First-principles data

## Sn3GeHfSiN8 [Pm]
PET-OMat-S (machine-learned potential) results
highest Gamma-point phonon wavenumber of the calculated cell: 906.4 1/cm

## CsTlAgTiF6 [F-43m]
SevenNet-l3i5 (machine-learned potential) results
highest Gamma-point phonon wavenumber of the calculated cell: 550.0 1/cm

## ordered In0.75Ga0.25Te [I422]
PET-MAD-S 1.6 (machine-learned potential) results
highest Gamma-point phonon wavenumber of the calculated cell: 184.3 1/cm

## MgGeP2 [I-42d]
PET-MAD-S 1.6 (machine-learned potential) results
highest Gamma-point phonon wavenumber of the calculated cell: 377.8 1/cm

## ordered HgTe0.5Se0.5 [P-4m2]
LDA results
highest Gamma-point phonon wavenumber of the calculated cell: 168.7 1/cm
E_mix (ref. HgTe and HgSe, both F-43m): 12.09 meV per atom

## Cd2PbO4 [I4/mmm]
SevenNet-l3i5 (machine-learned potential) results
highest Gamma-point phonon wavenumber of the calculated cell: 636.6 1/cm

## Cs2PbSnBr4Cl2 [I4/mmm]
PET-MAD-S 1.6 (machine-learned potential) results
highest Gamma-point phonon wavenumber of the calculated cell: 237.9 1/cm

## La2AgCuSe4 [Pma2]
SevenNet-0 (machine-learned potential) results
highest Gamma-point phonon wavenumber of the calculated cell: 191.8 1/cm

## ordered InSb0.5P0.5 [P-4m2]
PBEsol results
highest Gamma-point phonon wavenumber of the calculated cell: 283.7 1/cm
E_mix (ref. InP and InSb, both F-43m): 49.19 meV per atom

## ordered GaSe0.5S0.5, two-dimensional crystal
r2SCAN results
highest Gamma-point phonon wavenumber of the calculated cell: 339.7 1/cm

## GaSe [Cm]
PBE+D3(BJ) results
highest Gamma-point phonon wavenumber of the calculated cell: 302.4 1/cm

## CuAgI2 [P-4m2]
WC results
highest Gamma-point phonon wavenumber of the calculated cell: 160.6 1/cm